Calculated properties

Calculations on ZrNb5N6 in Cmmm with DFT (PBE) yield a formation energy per atom of -1.1 eV atom⁻¹.
With DFT-LDA, we obtain for W2Mo2Se5Te3 in P3m1 (remark: doubtful: it includes the strain energy of another functional's geometry) a formation energy per atom of -0.4 eV atom⁻¹.